DFT results

| Compound | Symmetry | Method | Result |
|---|---|---|---|
| Fe2HfO4 | I41/a | r2SCAN | largest atomic moment 3.32 μB; magnetisation 0.00 T; size of the spin polarisation at Fermi level 0.0 %; lead of parallel spins over the best other order -28 meV per magnetic atom |
| NaCu2Mo2Cl9 | P-6 | r2SCAN | formation energy -1.1 eV/atom |
| NH4WCl4 | C2 | r²SCAN+rVV10 | volume 16 Å³/atom |
| Nb7Ni6 | R-3m | r2SCAN | volume 14 Å³/atom |
| ScAuGe | P63mc | PBE | formation energy -0.7 eV/atom |
| ZrGeO4 | I41/amd | r2SCAN | energy above competing phases 20 meV/atom |
| Tl2NiCoCl6 | Pmc21 | r²SCAN+U+rVV10 | calculated least direct gap 3.20 eV |
| scheelite-type CaMoO4 | I41/a | r²SCANh | magnetic moment 0.0 μB/atom |
| Be2CrF6 | P-1 | r2SCAN | calculated band gap 3.1 eV |
| TiNiSi | P-62m | r2SCAN | calculated band gap 0.0 eV |
| CsFeTe2 | C2/m | r²SCAN+rVV10 | largest atomic moment 3.33 μB; magnetisation 0.00 T; lead of parallel spins over the best other order -388.3 meV per magnetic atom |
| LiOsN2 | P63/mmc | r2SCAN | magnetic moment 0.0 μB/atom |